{"formula": "IrO2", "case": "thin film exposing the (001) face, t ≈ 10 Å, outermost Ir atoms replaced with Ge", "xc": "DFT-PBE", "density of states within about 0.2 eV of the Fermi level [states/eV per atom]": 0.438}
{"formula": "LuOs2Si2", "sg": "I4/mmm", "case": "(100) surface, 4.1 Å film", "xc": "DFT-PBEsol", "density of states within about 0.2 eV of the Fermi level [states/eV per atom]": 0.985}
{"formula": "AgAuSn", "sg": "I4mm", "xc": "DFT-PBEsol", "density of states within about 0.2 eV of the Fermi level [states/eV per atom]": 0.295}
{"formula": "V2SeS", "sg": "Pmmn", "case": "(100) surface plane, 9.6-Å-thick slab", "xc": "DFT-PBEsol", "density of states within about 0.2 eV of the Fermi level [states/eV per atom]": 1.002}
{"formula": "InSn", "sg": "C2/m", "case": "(010) surface plane, 10.1-Å-thick slab", "xc": "DFT-PBE", "density of states within about 0.2 eV of the Fermi level [states/eV per atom]": 0.521}
{"formula": "NbSiC2", "sg": "P6_3mc", "case": "(10-10) surface plane, 8.2-Å-thick slab", "xc": "DFT-PBE", "density of states within about 0.2 eV of the Fermi level [states/eV per atom]": 0.252}
{"formula": "TiCrC2", "sg": "R-3m", "xc": "DFT (LDA)", "density of states within about 0.2 eV of the Fermi level [states/eV per atom]": 0.509, "mean Fermi velocity [10⁵ m/s]": 2.745}
{"formula": "TiSeTe", "sg": "P3m1", "case": "two-dimensional crystal, 2-layer slab", "xc": "PBE+D3(BJ)", "density of states within about 0.2 eV of the Fermi level [states/eV per atom]": 0.426}
{"formula": "Ti2NO", "sg": "R-3m", "xc": "BLYP", "density of states within about 0.2 eV of the Fermi level [states/eV per atom]": 0.411, "mean Fermi velocity [10⁵ m/s]": 5.225}
{"formula": "HfTaSe4", "sg": "P2/m", "case": "sheet, 2 layers", "xc": "rev-vdW-DF2", "density of states within about 0.2 eV of the Fermi level [states/eV per atom]": 0.374}
{"formula": "MnAuZn2", "sg": "P4/mmm", "case": "(110) surface, 5.9 Å film", "xc": "DFT-PBEsol", "density of states within about 0.2 eV of the Fermi level [states/eV per atom]": 0.639, "spin polarisation near the Fermi level [%]": -21.09, "largest spin moment on one atom [μB]": 3.380}
{"formula": "SrAgCoAs2", "sg": "P4/nmm", "xc": "vdW-DF-C09", "density of states within about 0.2 eV of the Fermi level [states/eV per atom]": 0.514}